DFT results

- single Cu adatom on Cu(111) at an Cl coverage of 0.25 ML: DFT-PBEsol (remark: not checked against measurements; the added element's arrangement is assumed) hopping diffusion barrier in the easiest direction 0.253 eV
- lone Ru adatom on an Mg-doped Ru(0001) surface (1/4 of top-layer sites substituted): DFT-PBEsol (remark: not checked against measurements; the added element's arrangement is assumed) hopping diffusion barrier in the easiest direction 1.925 eV, barrier for exchange with a surface atom 2.413 eV